First-principles data

## grain-boundary Cl in bcc W, S3 (112)[1-10] symmetric tilt boundary, substituting on the most open W site, one solute atom per 0.74 nm²
r²SCAN results
remark: this method missed its lab check
solute binding energy relative to a substitutional site in bulk W, negative if bound: -0.20 eV